## O8 Te2 W1 [No. 164]
DFT (r2SCAN) results
remark: doubtful: it includes the strain energy of another functional's geometry
formation energy: -1.1 eV atom⁻¹

## Cl1 Cs1 O6 Ti1 [No. 149], -2.4% biaxial strain in the (0001) plane
hybrid DFT (HSE06) results
theoretical lowest direct bandgap: 3.229 eV

## Ge3 Si7 [No. 160], +0.75% biaxial strain in the (0001) plane
hybrid DFT (HSE06) results
unit-cell edge length a: 3.924 Å
lattice parameter c: 47.53 Å
mass density: 3.258 g/cm^3
average nearest-neighbor distance: 2.372 Å
smallest first-neighbour distance of silicon: 2.348 Å
longest Si–X distance (X = first-shell neighbor): 2.409 Å

## Hf1 Se6 Sn1 Zr1 [No. 146]
r²SCAN+D3(BJ) results
maximum zone-centre phonon frequency ω_max of the modelled cell: 241.2 cm⁻¹
ΔE_mix vs. R-3 HfSn2Se6 and R-3 HfZr2Se6: 24.31 meV per atom

## Co1 Cu1 Ru1 Ta1 [No. 216]
PET-OMat-S (machine-learned potential) results
formation energy: -0.1 eV atom⁻¹

## Hf3 S1 Se1 Te4 [No. 156]
rVV10 results
stiffness matrix element C33: 41.11 GPa
stiffness matrix element C44: 11.28 GPa
Poisson's ratio νH in the Hill approximation: 0.239

## V4CP2N [P-3m1]
hybrid DFT (HSE06) results
remark: doubtful: it includes the strain energy of another functional's geometry
formation energy: -0.9 eV atom⁻¹

## C2 Cs1 Cu1 [No. 131], -0.75% uniaxial strain along [110]
hybrid DFT (HSE06) results
theoretical lowest direct bandgap: 2.855 eV